Calculated properties

Ge6 Se3 Sn1 Te4 (Cm) by HSE06 hybrid DFT -> calculated largest energy gap near the Fermi level 0.461 eV, calculated energy gap between occupied and unoccupied states 0.461 eV